Compound	Space group	System	Method	Isotropic hyperfine parameter a for ¹⁷O [MHz]	¹⁷O anisotropic hfi parameter (A∥ − a)/2 [MHz]	Nuclear quadrupole coupling constant of ¹⁷O [MHz]	Spin density integrated over the atom's Voronoi cell [electrons]
alpha-quartz SiO2	P3_221, trigonal	B–N complex (BSi–NO), charge +1, spin 1/2, about C1 symmetry, nucleus: O with 2 Si at 1.59 to 1.62 Å, 3.57 Å from the atom with the most spin	PBEsol on HSE06 geometries	-1.67	-4.53	-4.97	0.025